{"formula": "GeSc4Te7", "sg": "P-3m1", "xc": "r2SCAN+rVV10", "theoretical band gap [eV]": 0.6}
{"formula": "wurtzite ZnS", "sg": "P63mc", "case": "+2.25% uniaxial strain along [0001], other dimensions held", "xc": "GGA-PBEsol", "ΔE vs. the undeformed cell [meV atom⁻¹]": 4.059, "uniaxial stress (+ tensile, − compressive) [GPa]": 3.247}